[r2SCAN+rVV10//rev-vdW-DF2] surface reaction HCOOH* + Cl* ⟶ HCOO* + HCl* on the Mo(321) slab (remark: the same calculation in rev-vdW-DF2 missed its lab check): activation barrier from reactants adsorbed at infinite separation = 1.68 eV
[HSE06 (relaxed in HSE06)] single F-for-O substitution in an amorphous oxide with cation composition In:Ga:Zn = 4:1:1, O site with Zn–O = 2.02 Å and In–O = 2.16, 2.16, 2.39 Å before defect formation (remark: a learned potential made the glass; not checked against measurements; one site in one model): trap depth E_c − E_t (-/+) = -0.77 eV
[RPBE//rev-vdW-DF2] adsorbed Ti(NH₃)I₂ on N/Ti-terminated TiN(100) (remark: the same calculation in rev-vdW-DF2 missed its lab check): E_form using solid Ti and HI, NH₃ and H₂ gases as references = -3.19 eV
[RPBE ΔSCF on r2SCAN+rVV10 geometries] Ir(111), with a quarter layer of O in fcc hollows (2×2), surface O atom (bonded to 3 Ir, and to Zr of the adsorbate; 0.1 Å above the adsorbate-free surface's top heavy atom) beside intact adsorbed Zr(NMe2)4, coverage 0.98 per nm² (remark: its lab check passed, but had no case like this): O 1s BE (vs. E_F, one-point calibration to experiment) = 530.44 eV
[HSE06 (relaxed in HSE06)] O-site F in amorphous In-Ga mixed oxide ([In]:[Ga] = 1:2), for E_F at the conduction band minimum and ½F₂ and ½O₂ reservoirs, at the oxygen site formerly bound to gallium at 1.89 and 2.10 Å and indium at 2.21 and 2.24 Å (remark: a learned potential made the glass; not checked against measurements; one site in one model): formation energy of the defect in the +1 charge state = -0.94 eV
[DFT (r2SCAN)] zinc blende SiGe (F4̄3m), Y_Si, atomically ordered alloy, net magnetization 0 μB/cell (q = +1), 1 μB/cell (q = 0) (remark: such values missed their lab check): lattice relaxation energy in charge state +1, starting from the relaxed structure of charge state 0 = 0.28 eV, lattice relaxation energy in charge state 0, starting from the relaxed structure of charge state +1 = 0.11 eV
[ωB97M-V//PBE0-D3(BJ)] gas-phase reaction Sc(N(CH3)2)3 → Sc(CH3NCH2)(N(CH3)2) + HN(CH3)2 (remark: this method missed its lab check on main-group barriers; the saddle lies below the separated products): activation enthalpy at 298 K (one step) = 157.2 kJ/mol
[r2SCAN+rVV10] unsupported 8-cation-layer (111) slab cleaved from ferroelectric o-Hf₀.₅Zr₀.₅O₂ (Pca21), c as the polar axis, Hf and Zr alternating plane by plane, 45 Å² slab cell with 1 × (F replacing O on its negative face plus F⁻ added on its positive face) (remark: not checked against measurements): cation sublattice layer spacing L7–L8 (L1 at the positive face of the polarization P) = 2.937 Å
[CCSD(T)//ωB97X-D3(BJ)] gas-phase ion-pair dissociation e⁻ + AlCl₂Br → AlClBr⁺ + Cl⁻ + e⁻ (remark: not checked against measurements): minimum energy thermochemically required for the reaction at 0 K = 9.09 eV
[ωB97M-V//ωB97X-D3(BJ)] dissociative electron attachment to gas-phase AgCl(N₂) yielding Cl⁻ and Ag(N₂) (remark: not checked against measurements; a ligand is only loosely held, with no true bond): minimum energy thermochemically required for the reaction at 0 K = 0.19 eV
[transition-state theory on HSE06-D3(BJ)//r2SCAN+rVV10] OH-terminated amorphous Ta₂O₅ (4.7 OH nm⁻²), reaction O-H* + hexyne → O-(hexyne·H)* (hexyne = 3-hexyne), A = 1.27 nm², P = 10 Pa (remark: r2SCAN+rVV10 missed its lab check on sticking probabilities; a lower path may exist; one patch of a glass that a learned potential made; the saddle may be that of another motion; the slab has a lower form): Arrhenius activation energy of the surface reaction starting from the adsorbed state at 250 °C = 1.60 eV, log10 of the surface reaction rate constant relative to the adsorbed state, k in s⁻¹, T = 250 °C = -3.9, log10(k_rev/s⁻¹) at 250 °C = -9.2, decadic logarithm of the reaction probability per incident molecule at 250 °C = -11.2
[r2SCAN+rVV10] vacancy-compensated layered hexagonal AlN (buckling fixed at zero, 18.8 cation% Zn, 6.25% of N sites vacant), 0 GPa, Al₃₉Zn₉N₄₅ quasirandom supercell, single configuration (remark: not checked against measurements): cell length a = 3.332 Å, c = 4.183 Å
[r2SCAN ΔSCF on r2SCAN+rVV10 geometries] O-precovered Ru(0001) (0.25 ML, hcp sites, 2×2), surface Ru atom (bonded to O and 9 Ru, and to B of the adsorbate; 1.2 Å below the adsorbate-free surface's top heavy atom) beside reacted BH3 (split into BH2 (on O and Ru) and H (on Ru)), coverage = 0.99/nm2 (remark: its lab check passed, but had no case like this; other products may be lower): Ru 3d5/2 BE (vs. E_F, one-point calibration to experiment) = 280.06 eV, binding energy offset of the ruthenium 3d5/2 photoemission peak from the substrate's own peak = 0.07 eV, initial-state contribution to the Ru 3d5/2 core-level shift relative to the substrate peak = 0.09 eV, relaxation contribution to the Ru 3d5/2 chemical shift with respect to the substrate peak = -0.02 eV
[PBE0-D3(BJ)//ωB97X-D3(BJ)] reactant complex of the gas-phase oxidative addition Ir(C2H4)Cp + H2O → IrH(C2H4)Cp(OH), singlet spin state (remark: not checked against measurements): ΔH_298 with respect to the isolated reactants = -58.4 kJ/mol
[r2SCAN+rVV10] tetragonal (P42/nmc) HfO2 with Al on 6.25% of the cation sites and compensating vacancies on 1.56% of the O sites, clamped to the polar phase's (111) plane at +2% biaxial strain, in its own lowest orientation, one quasi-random Hf30Al2O63 cell (remark: not checked against measurements; the tetragonal cell is distorted, and is tetragonal only on average): pseudocubic short-axis length = 5.064 Å, intermediate pseudo-cubic cell parameter = 5.072 Å, longest pseudocubic lattice parameter = 5.229 Å
[rev-vdW-DF2] dimerized Si(100)-(2×1) slab with one Si–OH and one Si–H bond per dimer (all Si–OH on the same side of the row), band of the bend of SiH bonded to three Si (2 modes per cell) at the reacting site before the step O-H* + HfCl4 → O-HfCl3* + HCl, slab model with a cell area of 1.2 nm²: intensity-weighted band centre (harmonic) = 588 1/cm
[ωB97X-D3(BJ)] gaseous CoO(OH), name: hydroxooxocobalt: minimum Co–O distance between central atom and ligand = 1.622 Å, longest Co–O distance from the central atom to a ligand = 1.778 Å, angle subtended at Co by two O atoms = 178 °
[ωB97M-V//ωB97X-D3(BJ)] gaseous MoF2Cl3, name: trichlorodifluoromolybdenum (remark: not checked against measurements): IE_ad = 9.57 eV, EA_v = 3.66 eV, adiabatic electron affinity (AEA) = 4.13 eV, vertical photodetachment energy of the anion = 4.47 eV
[DFT-PBEsol] Hf₀.₅Zr₀.₅O₂ in the tetragonal P42/nmc phase with 3.12% gadolinium and 3.12% tantalum substitution on the cation sublattice, 0 GPa, Hf₁₅Zr₁₅GdTaO₆₄ quasirandom supercell, single configuration (remark: not checked against measurements; 4f levels left out): theoretical energy gap (counting any defect levels) = 3.95 eV
[DFT-PBEsol] Sr-doped tetragonal (P42/nmc) HfO₂ with Sr on 6.25% of cation sites and compensating vacancies on 3.12% of O sites, in-plane lattice fixed to the polar phase's (111) plane at -2% biaxial strain, most stable orientation of this phase, one Hf₃₀Sr₂O₆₂ special quasirandom structure (remark: not checked against measurements; the tetragonal cell is distorted, and is tetragonal only on average): pseudocubic short-axis length = 5.077 Å, intermediate pseudo-cubic cell parameter = 5.083 Å, longest pseudocubic lattice parameter = 5.164 Å
[RPBE] diffusion of the Ni vacancy along the (110) twin boundary in MnP-type NiSi (remark: not checked against measurements): migration energy along [001] = 1.67 eV, migration energy along [11̄0] = 1.67 eV, minimum migration barrier over directions, relative to the bulk value = -0.15 eV, migration barrier in the easiest direction minus the bulk's, plus the segregation energy = -0.55 eV
[PBE0-D3(BJ)//ωB97X-D3(BJ)] dissociative (e,2e) ionization of gas-phase Ga(SiCl₃)Cl₂ to SiCl₃⁺ and neutral GaCl₂ (remark: not checked against measurements): minimum energy thermochemically required for the reaction at 0 K = 10.71 eV
[r2SCAN with HSE06 band edges] beta-SiC, Ag_C (remark: less sure for a partly filled d or f shell; an unsure finite-size correction): trap level E_t − E_v (2+/3+) = 1.19 eV, trap depth E_c − E_t (2+/3+) = 1.04 eV
[ωB97M-V/SMD//B3LYP-D4] the aqueous cleavage of the Ge-F bond of Ge(OH)3-F by water, 3 further explicit waters, in pure water, associative path (remark: this method missed its lab check): Gibbs free energy of association of the separated reactants into the reactant complex at 25 °C = 11.7 kJ/mol, ΔG_TS1 relative to the sum of the isolated reactants (Ge–O bond making, T = 25 °C) = 18.3 kJ/mol, relative Gibbs energy of intermediate 1 (adduct, 25 °C, separated reactants = 0) = 1.0 kJ/mol, ΔG of the second intermediate vs. separated reactants (adduct, 25 °C) = 18.5 kJ/mol, TS3 free energy vs. free reactants (Ge-F bond rupture, 25 °C) = 40.3 kJ/mol, G_rel of the product complex (25 °C, reference: infinitely separated reactants) = 21.1 kJ/mol
[optB88-vdW//r2SCAN+rVV10] wz-CoO(0001) with 5.7 bridging OH nm⁻², as a model of the native oxide on cobalt, reaction C5H7O2* + H2O → Hacac + OH* at a full inhibitor layer of acetylacetone (enol) (bound by Hacac + OH* → C5H7O2* + H2O; 2.8 per nm²), 1.40 nm² periodic slab model (remark: r2SCAN+rVV10 missed its lab check on layers' densities and losses; this method nearly closes the oxide's gap): final-state energy with products adsorbed, relative to reactants at infinite separation = 0.44 eV, energy of the separated products relative to the separated reactants = 1.12 eV, ΔE_r for non-interacting reactants going to non-interacting products, with the surface annealed = 0.96 eV, by-product desorption energy = 0.67 eV
[DD-PBE0] N on O's site in amorphous In-Ga-Zn oxide (In:Ga:Zn = 5:1:6), at an O site originally bonded to Zn at 2.02 Å, In at 2.14 Å, Zn at 2.24 Å, In at 2.36 Å (remark: a learned potential made the glass; not checked against measurements, and a related check on crystals missed; one site in one model): energy of reaction of ½N₂ with the oxygen vacancy of charge 0 to give a filled site of charge -1 (Fermi level at the bottom of the conduction band, negative if energetically favourable) = 1.00 eV, energy of reaction of ½N₂ with the oxygen vacancy of charge +2 to give a filled site of charge -1 (Fermi level at the bottom of the conduction band, negative if energetically favourable) = 0.54 eV
[RPBE//rev-vdW-DF2] Cu(iPr-amd) adsorbed on Al-terminated θ-CuAl2(001), iPr-amd: N,N'-diisopropylacetamidinate (remark: the same calculation in rev-vdW-DF2 missed its lab check on binding energies): adsorption free energy in the harmonic approximation at 200 °C and 10 Pa = -1.25 eV, adsorption free energy in the harmonic approximation at 300 °C and 10 Pa = -0.93 eV, adsorption free energy in the harmonic approximation at 400 °C and 10 Pa = -0.62 eV
[hybrid DFT (HSE06)] In on Sn's site beside a vacancy of S in free-standing monolayer 1T-SnS2 (remark: not checked against measurements): formation energy when neutral (from solid In, α-Sn and α-S) = 1.32 eV
[ωB97M-V/SMD//B3LYP-D4] the aqueous cleavage of the Si-O bond of SiF3-OB(OH)2 (a cluster model of borosilicate glass) by HF with H3O⁺, 3 further explicit waters, etchant at 1 mol/L, its parts already together, associative path (remark: this method missed its lab check; a structure keeps a stray imaginary mode): free energy of the second transition state (Si–O bond formation and hydrogen transfer) with respect to the isolated reactants at 25 °C = 29.9 kJ/mol
[DFT (LDA)] rutile TiO2 with 1 Al for Ti and 1 interstitial H in 8 formula units, lowest arrangement found, (110) film clamped to the lattice of IrO2, space group P1, the ideal rutile cell's axes a ≤ b, single domain at 0 K and fixed strain (remark: the same calculation in r2SCAN+rVV10 missed its lab check; the cell is polar, so this may be a frozen ferroelectric's response; undoped rutile TiO2 comes out much too soft): average total (electronic + ionic) dielectric constant = 65.3, static ε_r perpendicular to the film surface = 74.0, static dielectric tensor component ε_aa = 58.2, static relative permittivity along the b axis = 68.7, zero-frequency relative permittivity for E ∥ c = 68.8
[DD-PBE0 on r2SCAN geometries] an extra Cu atom in amorphous TiSi2O6, mean over cells' lowest sites (remark: not checked against measurements; a learned potential made the glass): trap level E_t − E_v (+/2+) = 2.89 eV
[ωB97X-D3(BJ)] gaseous GeMe3(CH2Ph)⁺, doublet, cation of: (benzyl)trimethylgermane: Hirshfeld charge on Ge = 0.47 e, least positive methyl ligand charge (Hirshfeld) = -0.02 e, max. Hirshfeld charge on one Me ligand = 0.00 e, Hirshfeld charge on the benzyl ligand = 0.56 e, Hirshfeld atomic spin population of germanium = 0.11, Hirshfeld spin population per methyl ligand (minimum value) = 0.01